DFT results

diamond cubic Si (Fd-3m), N on Si's site next to interstitial N, charge 0, atom: N with 3 Si at 1.77 to 1.82 Å, part of the defect by r2SCAN ΔSCF (remark: such values missed their lab check; one k-point can split like atoms by about 0.3 eV) → N 1s binding energy minus that of nitrogen substituting for silicon in charge state -1 0.34 eV, initial-state contribution to the N 1s core-level shift relative to substitutional N on the Si site in charge state -1 0.10 eV, final-state component of the N 1s CLS (vs. N_Si with q = -1) 0.24 eV
gas-phase reaction SnI2 → SnI + I by PBE0-D3(BJ) (remark: spin-orbit coupling is treated only roughly) → ΔH_diss(298 K) of the bond 256.8 kJ/mol, reaction entropy change at 298 K, 1 bar 113 J/(mol K)
Rh (single atom) / free-standing pristine 1L 1T-ZrS2 by rev-vdW-DF2 on r2SCAN+rVV10 geometries (remark: not checked against measurements; may not be converged) → out-of-plane migration barrier through the layer from the landing site 2.12 eV
O vacancy in the vicinity of the a-In3GaZn2O8/a-Al2O3 interface, distance to interface 1 = 3.9 Å, in a-In3GaZn2O8, nearest neighbors 1 × Ga, 2 × In, 1 × Zn by HSE06 hybrid DFT (remark: one site in one model; a charge may be bound only by the small cell) → net spin magnetic moment in charge state +1 1 Bohr magnetons, smallest In-In interatomic distance across the vacant site (charge state +1) 2.95 angstrom, maximum on-site spin moment from Hirshfeld partitioning, on In, charge state +1 0.33 Bohr magnetons
the transition state of the gas-phase protolysis SiH2Cl2 + HCOOH → SiHCl2OCHO + H2, singlet path by ωB97X-D3(BJ) → breaking silicon–hydrogen bond distance 1.64 angstrom, order of the breaking silicon-hydrogen bond from Mayer analysis 0.55, breaking hydrogen–oxygen bond distance 1.19 angstrom, order of the breaking hydrogen-oxygen bond from Mayer analysis 0.49, length of the developing silicon–oxygen bond 1.81 angstrom, Si–O Mayer bond order (forming bond) 0.80
fourth transition state in the aqueous cleavage of the Si-N bond of Si(NH2)F2-NH2 (a cluster model of silicon nitride) by water, 3 further explicit waters, in pure water, associative path; at this point: Si-N breaks by ωB97M-V/SMD//B3LYP-D4 → Wiberg bond index of the Si–N bond to the leaving group 0.04, IAO-derived charge of the silicon center 2.01 e, partial charge on the leaving nitrogen from intrinsic atomic orbital analysis -0.87 e
Ni3Sn (P6_3/mmc, #194), relaxed using the r2SCAN functional by r2SCAN + spin-orbit coupling + Boltzmann transport with a constant mean free path (remark: the same calculation in r2SCAN missed its lab check; the mean Hall coefficient's sign depends on the scattering that is assumed; so anisotropic that a polycrystal's value can lie far from the mean) → ordinary low-field Hall coefficient R_H for B ∥ a at 295 K (negative for electrons) -2.72 ×10⁻¹⁰ m³/C, ordinary part of the weak-field Hall coefficient at 295 K for H//c (R_H < 0 if electron-like) 0.327 ×10⁻¹⁰ m³/C, orientationally averaged weak-field ordinary Hall coefficient at 295 K -1.71 ×10⁻¹⁰ m³/C
gaseous CHClBr⁻, singlet, anion of: bromochloromethyl radical by ωB97X-D3(BJ) → ZPE 0.397 eV